First-principles data

DFT-r2SCAN gives Be replacing Si (Be_Si) in 4H-CSi (4H polytype, charge -2, C3v symmetry, local vibrational mode: the 2nd highest of 3, mostly of atoms other than the defect's Be, in a phonon gap) a squared amplitude of the normalized mass-weighted eigenvector on a C atom 1.91 Å from the defect Be of 0.35, a kinetic energy fraction of the mode localized on the larger contributor of the 2 C neighbors at 1.90 Å from the defect Be of 0.14, a lower of the kinetic energy distribution (KED) fractions for the 2 carbon atoms 1.90 Å from the defect's beryllium of 0.07 and a fraction of the mode's kinetic energy localized on the defect's Be atom of 0.05.

DFT-r2SCAN gives the Al–N complex (Al_Ga–N_i) in alpha-GaN (charge +2, C1 symmetry, local vibrational mode: the 2nd highest of 8) a normalized kinetic energy distribution (KED) weight in the mode for a neighboring N atom 1.84 Å away from the defect's Al of 0.38, a fraction of the mode's kinetic energy localized on the defect's Al atom of 0.25, a normalized kinetic energy distribution (KED) weight in the mode for a neighboring N atom 1.85 Å away from the defect's Al of 0.18, a normalized kinetic energy distribution (KED) weight in the mode for a neighboring N atom 1.86 Å away from the defect's Al of 0.02 and an inclination to the c axis of the motion of the aluminum atom in the defect of 87 deg.

DFT-r2SCAN predicts that the Cu–Si complex (Cu_Zn–Si_Zn) in wurtzite OZn (P63mc) (charge +1, C1 symmetry, local vibrational mode: the 4th highest of 6, mostly of atoms other than the defect's Si) has a KE(O)/KE(mode) for O at 1.67 Å from defect Si (maximum over 3 such atoms) of 0.31, a mode kinetic energy fraction on O at 1.67 Å from the defect Si atom (2nd highest value among 3 such neighbors) of 0.29, a proportion of the vibrational mode's kinetic energy carried by an O neighbour 1.67 Å away from the Si of the defect (3rd greatest share of 3 such neighbours) of 0.25, a normalized kinetic energy distribution (KED) weight in the mode for a neighboring O atom 1.63 Å away from the defect's Si of 0.11 and a fraction of the mode's kinetic energy localized on the defect's Si atom of 0.04.

DFT-r2SCAN gives interstitial O in hexagonal La2O3 (P-3m1) (charge 0, at a 6-fold site of O, Ci but nearly C2h symmetry, local vibrational mode: the only one, mainly a stretch of O-O) a fraction of the mode's kinetic energy localized on the defect's O atom of 0.50, a fractional contribution to the kinetic energy of the mode from one oxygen atom located 1.45 Å from the defect oxygen of 0.50 and an inclination to the c axis of the motion of the oxygen atom in the defect of 56 deg.